Formula & Symmetry & Case & Method & Remark & Energy difference ΔE with respect to the wurtzite phase [meV/atom] \\
\hline
NiAs-type magnesium telluride & No. 194 & - & PBE+D3(BJ) & - & -52.50 \\
CdS & P-6m2 & - & SevenNet-0 (machine-learned potential) & doubtful: it includes the strain energy of another functional's geometry & 257.3 \\
rock-salt niobium nitride & - & - & MACE-MPA-0 (machine-learned potential) & - & -156.2 \\
aluminum antimonide & - & - & PBE+D4 & - & -6.81 \\
hexagonal gallium nitride & No. 194 & - & PET-MAD-S 1.6+D3(BJ) (machine-learned potential) & - & 596.2 \\
theta-TaN & P-6m2 & - & PBE & doubtful: it includes the strain energy of another functional's geometry & -393.2 \\
rock-salt indium nitride & - & - & rSCAN & doubtful: it includes the strain energy of another functional's geometry & 181.8 \\
zinc-blende cadmium selenide & No. 216 & - & r2SCAN & - & 0.10 \\
hexagonal aluminum nitride & No. 187 & - & PBE & - & 814.8 \\
cubic aluminum phosphide & - & - & PBEsol & - & -3.25 \\
CuCl & Fm-3m & - & PET-MAD-S 1.6 (machine-learned potential) & - & 143.6 \\
indium phosphide & - & - & WC & doubtful: it includes the strain energy of another functional's geometry & -5.20 \\
wurtzite mercury telluride & - & Cmc21 symmetry before relaxation & PBE & doubtful: it includes the strain energy of another functional's geometry & -0.01 \\
delta-WN & P-6m2 & - & PET-OMat-S (machine-learned potential) & - & -36.91 \\
rhombohedral gallium phosphide & No. 166 & - & LDA & - & 114.7 \\
tetragonal zinc oxide & No. 136 & - & r2SCAN & doubtful: it includes the strain energy of another functional's geometry & 33.05 \\
cadmium telluride & - & - & LDA & doubtful: it includes the strain energy of another functional's geometry & -4.32 \\
zinc-blende Sn$_{0.5}$Ge$_{0.5}$ & - & - & WC & doubtful: it includes the strain energy of another functional's geometry & -14.37 \\
trigonal copper(I) iodide & No. 156 & - & TPSS & doubtful: it includes the strain energy of another functional's geometry & -30.10 \\
monoclinic ordered Si$_{0.5}$Ge$_{0.5}$ & No. 6 & - & Tersoff (force field) & - & -0.68 \\
B1 gallium arsenide & - & - & PBE & doubtful: it includes the strain energy of another functional's geometry & 314.2 \\
BP & P-6m2 & started as P-6m2 & LDA & doubtful: it includes the strain energy of another functional's geometry & 470.5 \\
3C-silicon carbide & No. 216 & - & PBE+D3(BJ) & doubtful: it includes the strain energy of another functional's geometry & -3.41 \\
SOD-magnesium oxide & - & - & rigid-ion Morse (force field) & - & 125.3 \\